{"compound": "KCdSn", "space_group": "P63/mmc", "method": "r2SCAN+rVV10", "heat of formation [eV/atom]": -0.14}
{"compound": "LiPdH", "space_group": "P4/mmm", "method": "phonons alone in r2SCAN, at 300 K", "r2SCAN electron mean free path at 300 K [nm]": 31.5}
{"compound": "Cs3PdH3", "space_group": "P4/mmm", "method": "DFT-r2SCAN", "atomic volume [Å³/atom]": 28.9}
{"compound": "K3AlAs2O6", "space_group": "P-3m1", "method": "DFT-r2SCAN", "density [g cm⁻³]": 3.63, "energy relative to competing phases [meV atom⁻¹]": 94, "E_coh per atom [eV/atom]": 4.38}